Within r²SCAN+rVV10, Ti-doped monoclinic HfO$_2$ (P21/c) with 6.25% of cation sites substituted (on a (111) polar-phase template at +3% epitaxial strain, in its own energetically favored orientation, one Hf$_{30}$Ti$_2$O$_{64}$ quasirandom configuration) is found to have an average effective coordination number of Ti of 6.0, a mean Ti bond length of 2.023 Å, an average effective coordination number of Hf of 6.7, a mean Hf bond length of 2.126 Å, an average effective coordination number of O of 3.4 and a mean O bond length of 2.117 Å.

Within r²SCAN+rVV10, monoclinic (P21/c) ZrO2 with Ti on 6.25% of the cation sites (clamped to the polar phase's (001) plane at -3% biaxial strain, in its own lowest orientation, one quasi-random Zr30Ti2O64 cell) is found to have an average effective coordination number of Ti of 5.8, a mean Ti bond length of 1.990 Å, an average effective coordination number of Zr of 6.6, a mean Zr bond length of 2.114 Å, an average effective coordination number of O of 3.3 and a mean O bond length of 2.104 Å.

Within r²SCAN+rVV10, Sr$_5$Ti$_4$O$_{13}$ (Ruddlesden-Popper) ((001) film at +2% biaxial strain, space group Cmc21) (remark: not checked against measurements) is found to have an effective CN of Ti atoms of 5.7, a max. Ti displacement from ideal site of 0.14 Å and a max. O displacement from ideal site of 0.11 Å.

polar o-Hf$_{0.5}$Zr$_{0.5}$O$_2$ co-doped on the cation sublattice with Ge (3.12%) and Ti (3.12%) (stress-free, Hf$_{15}$Zr$_{15}$GeTiO$_{64}$ SQS supercell, one configuration) was studied in r²SCAN+rVV10, where its average effective coordination number of Ti equals 5.8, its mean Ti bond length equals 2.004 Å, its average effective coordination number of O equals 3.3 and its mean O bond length equals 2.118 Å.

Within r²SCAN+rVV10, perovskite SrTiO$_3$:Ta,N (1 Ta_Ti + 1 N_O per 4 f.u.) (most stable arrangement identified, P4 cell fully relaxed at 0 GPa) (remark: not checked against measurements) is found to have an effective CN of Ti atoms of 5.8, a max. Ti displacement from ideal site of 0.12 Å, a mean tantalum–ligand distance of 1.999 Å, a d$_{min}$ of Ta bonds of 1.965 Å, an effective CN of Ta atoms of 6 and a max. Ta displacement from ideal site of 0.03 Å.

perovskite SrTiO3 with 1 Y for Ti and 1 Nb for Ti in 8 formula units (lowest arrangement found, stress-free, space group P1) was studied in r²SCAN+rVV10 (remark: not checked against measurements), where its effective CN of Ti atoms equals 5.4, its max. Ti displacement from ideal site equals 0.19 Å, its mean niobium–ligand distance equals 1.962 Å, its d$_{min}$ of Nb bonds equals 1.907 Å, its effective CN of Nb atoms equals 5.5 and its max. Nb displacement from ideal site equals 0.13 Å.

Within r²SCAN+rVV10, rutile TiO2 with 2 Al for Ti and 1 O vacancy in 16 formula units (lowest arrangement found, (101) film at -2% biaxial strain, space group P1) (remark: not checked against measurements; the rutile cell can't hold a distortion that may lower it; for one orientation of the dopants) is found to have an effective CN of Ti atoms of 5.6, a max. Ti displacement from ideal site of 0.42 Å and a max. O displacement from ideal site of 0.20 Å.

Within r²SCAN+rVV10, perovskite SrTiO3 with 1 Al for Ti and 1 Ta for Ti in 8 formula units (lowest arrangement found, stress-free, space group Pm) (remark: not checked against measurements) is found to have an effective CN of Ti atoms of 5.9, a max. Ti displacement from ideal site of 0.08 Å, a mean tantalum–ligand distance of 1.971 Å, a d$_{min}$ of Ta bonds of 1.964 Å, an effective CN of Ta atoms of 6 and a max. Ta displacement from ideal site of 0.01 Å.

Within r²SCAN+rVV10, Ruddlesden-Popper Sr4Ti3O10 ((001) film at -3% biaxial strain, space group Cmce) (remark: not checked against measurements; the Ruddlesden-Popper cell can't hold tilts that may lower it) is found to have an effective CN of Ti atoms of 5.9, a max. Ti displacement from ideal site of 0.03 Å and a max. O displacement from ideal site of 0.29 Å.

Within r²SCAN+rVV10, Sr$_3$Ti$_2$O$_7$ (Ruddlesden-Popper) ((001) film clamped to the lattice of LaNiO3, space group Ccce) (remark: not checked against measurements) is found to have an effective CN of Ti atoms of 5.9, a max. Ti displacement from ideal site of 0.03 Å and a max. O displacement from ideal site of 0.14 Å.

Within r²SCAN+rVV10, rutile TiO2 with 2 Al for Ti and 1 O vacancy in 16 formula units (lowest arrangement found, (101) film clamped to the lattice of MoO2, space group P1) (remark: not checked against measurements; the rutile cell can't hold a distortion that may lower it; for one orientation of the dopants) is found to have an effective CN of Ti atoms of 5.1, a max. Ti displacement from ideal site of 0.45 Å and a max. O displacement from ideal site of 0.18 Å.

perovskite CaTiO$_3$ with 1 Mg substituting for Ti and 1 O vacancy per 8 formula units (most stable arrangement identified, P1 cell fully relaxed at 0 GPa) was studied in r²SCAN+rVV10 (remark: not checked against measurements), where its effective CN of Ti atoms equals 5.7, its max. Ti displacement from ideal site equals 0.22 Å, its mean magnesium–ligand distance equals 1.986 Å, its d$_{min}$ of Mg bonds equals 1.940 Å, its effective CN of Mg atoms equals 5 and its max. Mg displacement from ideal site equals 0.07 Å.

Within r²SCAN+rVV10, perovskite CaTiO3 ((001) film at 0% biaxial strain, space group Pnma) (remark: not checked against measurements) is found to have an effective CN of Ti atoms of 6, a max. Ti displacement from ideal site of 0.00 Å and a max. O displacement from ideal site of 0.44 Å.

Within r²SCAN+rVV10, titanium-doped tetragonal-phase Hf$_{0.5}$Zr$_{0.5}$O$_2$ (P42/nmc), doping level 6.25% of cation sites (on a (111) polar-phase template at -2% epitaxial strain, in its own energetically favored orientation, one Hf$_{15}$Zr$_{15}$Ti$_2$O$_{64}$ quasirandom configuration) (remark: the tetragonal cell is distorted, and is tetragonal only on average) is found to have an average effective coordination number of Ti of 4.2, a mean Ti bond length of 1.884 Å, an average effective coordination number of Hf of 6.4, a mean Hf bond length of 2.116 Å, an average effective coordination number of Zr of 6.6 and a mean Zr bond length of 2.139 Å.